calcite-type GaBO3 (R-3c), +1.5% biaxial strain in the (0001) plane by DFT-PBE → perpendicular strain ε⊥ along the (0001) normal -1.063 %
tetradymite-type Sb₂SeTe₂, +1% isotropic strain within the (0001) plane by PBE+D3(BJ) → perpendicular strain ε⊥ along the (0001) normal -1.123 %
Cr2WMoN4 (P3m1), -2% biaxial strain in the (0001) plane by DFT-PBE → perpendicular strain ε⊥ along the (0001) normal 0.988 %
rhombohedral In₂CTe (#160), +1.5% isotropic strain within the (0001) plane by DFT-PBEsol → perpendicular strain ε⊥ along the (0001) normal -0.730 %
rhombohedral ordered Al₀.₂Sc₀.₈N (#166), -1% isotropic strain within the (0001) plane by DFT (r2SCAN) → perpendicular strain ε⊥ along the (0001) normal 0.387 %
rhombohedral ordered Mg₀.₅Zn₀.₅O (#166), +1.5% isotropic strain within the (0001) plane by DFT-PBE → perpendicular strain ε⊥ along the (0001) normal -0.861 %
trigonal SnTiS₂Se₂ (#156), +1% isotropic strain within the (0001) plane by rVV10 → perpendicular strain ε⊥ along the (0001) normal -0.793 %
rhombohedral MgScGaO₄ (#160), -0.8% isotropic strain within the (0001) plane by DFT-PBEsol → perpendicular strain ε⊥ along the (0001) normal 0.784 %
hexagonal Ti₃C₂Si (#194), +1.5% isotropic strain within the (0001) plane by DFT-PBE → perpendicular strain ε⊥ along the (0001) normal -0.812 %
h-BN (#194), -1.2% isotropic strain within the (0001) plane by rev-vdW-DF2 → perpendicular strain ε⊥ along the (0001) normal -0.196 %
rhombohedral BiAlO₃ (#161), +1% isotropic strain within the (0001) plane by DFT-PBEsol → perpendicular strain ε⊥ along the (0001) normal -0.446 %
ZnSiN2 (R3m), +2.4% biaxial strain in the (0001) plane by DFT-PBEsol → perpendicular strain ε⊥ along the (0001) normal -1.215 %
rhombohedral InGa₃AlSb₅ (#160), +2% isotropic strain within the (0001) plane by DFT-PBE → perpendicular strain ε⊥ along the (0001) normal -1.005 %
trigonal ordered MgSe₀.₂₅Te₀.₇₅ (#156), +1% isotropic strain within the (0001) plane by DFT-PBE → perpendicular strain ε⊥ along the (0001) normal -0.864 %
trigonal Si₂CGe (#156), -1% isotropic strain within the (0001) plane by DFT-PBEsol → perpendicular strain ε⊥ along the (0001) normal 0.843 %
trigonal CuGaS₂ (#156), -3% isotropic strain within the (0001) plane by DFT-PBE → perpendicular strain ε⊥ along the (0001) normal 1.804 %